Calculated properties

Formula  Symmetry  Method  Result
lanthanum yttrium scandium phosphide (La<sub>2</sub>YScP<sub>4</sub>)  P2/m  DFT-r2SCAN  mean Bader charge on lanthanum atoms 1.69 e; mean Bader charge on yttrium atoms 1.86 e; mean Bader charge on scandium atoms 1.75 e; mean Bader charge on phosphorus atoms -1.75 e
lithium scandium chloride (LiSc<sub>2</sub>Cl<sub>6</sub>)  R3  DFT-r2SCAN  mean Bader charge on lithium atoms 0.92 e; mean Bader charge on scandium atoms 1.82 e; mean Bader charge on chlorine atoms -0.76 e
lithium strontium tantalum oxide (LiSr<sub>3</sub>TaO<sub>6</sub>)  R-3c  DFT-r2SCAN  mean Bader charge on lithium atoms 0.91 e; mean Bader charge on strontium atoms 1.59 e; mean Bader charge on tantalum atoms 2.93 e; mean Bader charge on oxygen atoms -1.44 e
Ca<sub>2</sub>LaNi<sub>4</sub>Al<sub>2</sub> intermetallic  C2/m  DFT-r2SCAN  mean Bader charge on calcium atoms 1.29 e; mean Bader charge on lanthanum atoms 1.37 e; mean Bader charge on nickel atoms -1.49 e; mean Bader charge on aluminum atoms 1.02 e
lanthanum technetium oxide (La<sub>3</sub>TcO<sub>7</sub>)  Cmcm  DFT-r2SCAN  mean Bader charge on lanthanum atoms 2.15 e; mean Bader charge on technetium atoms 2.32 e; mean Bader charge on oxygen atoms -1.26 e
C<sub>8</sub>H<sub>6</sub>ClNO<sub>3</sub>  P4<sub>3</sub>  r2SCAN+rVV10  mean Bader charge on carbon atoms 0.48 e; mean Bader charge on hydrogen atoms 0.20 e; mean Bader charge on oxygen atoms -1.18 e; mean Bader charge on nitrogen atoms -1.26 e; mean Bader charge on chlorine atoms -0.21 e
titanium tantalum niobium carbide (Ti<sub>2</sub>Ta<sub>2</sub>NbC<sub>5</sub>)  R3m  DFT-r2SCAN  mean Bader charge on titanium atoms 1.80 e; mean Bader charge on tantalum atoms 2.02 e; mean Bader charge on niobium atoms 1.86 e; mean Bader charge on carbon atoms -1.90 e
ScZr<sub>6</sub>Zn intermetallic  Amm2  DFT-r2SCAN  mean Bader charge on scandium atoms 1.28 e; mean Bader charge on zirconium atoms -0.01 e; mean Bader charge on zinc atoms -1.23 e